Calculated properties

Experimentally, unstrained CdSe (wurtzite, P63mc) has a band gap of 1.73 eV (at Γ). cadmoselite (cadmium selenide) (-0.5% biaxial strain in the (11-20) plane) was studied in r²SCAN, where its calculated band gap equals 1.1 eV. Within vdW-DF3-opt1, AgScSnO4 (space group No. 82) is found to have a volume of 17 Å³/atom. SnPb3Se2Te2 (space group No. 42) was studied in PBEsol, where its energy of formation equals -0.4 eV/atom. Within PET-OMat-S (machine-learned potential), Nb3Mo3RuCu (space group No. 25) is found to have an energy of formation of 0.0 eV/atom. Cs4Cu4Te3Se (space group No. 8) (-1.5% uniaxial strain along [100]) was studied in r²SCAN, where its longest distance from Se to its first shell of neighbours equals 2.270 Å and its mean transverse strain equals 0.443 %. Within PBEsol+D3, InGa3Al2As6 (space group Cm) is found to have a calculated smallest direct gap of 0.560 eV. Nb3Ta4Mo (space group No. 123) was studied in HSE06, where its density of states within about 0.2 eV of the Fermi level equals 1.060 states/eV per atom. cadmium silicon phosphide (space group No. 122) (+1.5% uniaxial strain along [100]) was studied in LDA, where its volume equals 20 Å³/atom. Within N12, Cu2ZnSnS4 (space group I-42m) (+0.75% uniaxial strain along [100]) is found to have a lowest optical phonon at the zone centre (negative if imaginary) of 78.34 cm⁻¹. Ag2CuAl (space group P4mm) was studied in HISS, where its volume equals 15 Å³/atom. PbSnSSe (space group No. 10) (-1.5% uniaxial strain along [100]) was studied in r²SCAN, where its energy relative to the unstrained cell equals 0.937 meV/atom and its uniaxial stress, positive in tension equals -0.770 GPa. Within PBEsol, CuCd2GaSe4 (space group I-4) (-2.4% biaxial strain in the (110) plane) (remark: without LO-TO splitting) is found to have a top optical phonon of 250 cm-1. Within PBEsol, Ag7Cu (space group Fm-3m) is found to have a volume of 16 Å³/atom. Within PET-MAD-S 1.6 (machine-learned potential), Sr2Si3Al5 (space group P-4m2) is found to have an elastic constant C44 of 35.56 GPa, a Poisson's ratio (Hill average) of 0.302, a longitudinal speed of sound in a polycrystal of 5.757 km/s, a transverse speed of sound in a polycrystal of 3.063 km/s and an elastic Debye temperature of 369.9 K. Within N12, TaIrPtAl (space group No. 160) (remark: doubtful: it relaxed to a cell whose proportions differ from the given one's by over 8%) is found to have a density of states within about 0.4 eV of the Fermi level of 0.570 states/eV per atom. Within SOGGA, RbK3Tl2I6 (space group No. 5) is found to have a volume of 43 Å³/atom. MoRu2Si (space group No. 123) was studied in LDA, where its bulk modulus equals 310 GPa. Within BEEF-vdW, Cs2BaCaZnSe4 (space group No. 8) (+3% biaxial strain in the (010) plane) is found to have an energy relative to the unstrained cell of 5.861 meV/atom and a mean in-plane stress, positive in tension of 0.803 GPa. BaPt4Au (space group P-6m2) was studied in HSE06, where its energy of formation equals -0.5 eV/atom. Ba2CN2BrCl (space group Cm) was studied in PBEsol, where its volume equals 25 Å³/atom. Within LDA, BaSrCdF6 (space group No. 44) (remark: doubtful: it includes the strain energy of another functional's geometry) is found to have an energy of formation of -3.5 eV/atom. Mg2Nb2O7 (space group C2/m) was studied in r2SCAN+rVV10, where its mean electron mass equals 1.95 m_e. Experimentally, unstrained SrMoO4 (I41/a) has a refractive index of 1.91 (at 589 nm). strontium molybdate (space group No. 166) (on the lattice of SrUO4) was studied in PBEsol (remark: doubtful), where its mean electronic relative permittivity equals 13.71 and its long-wavelength refractive index (mean over directions) equals 3.702. Within r2SCANh, Na3TaS2Se2 (space group Fmm2) is found to have a volume of 25 Å³/atom.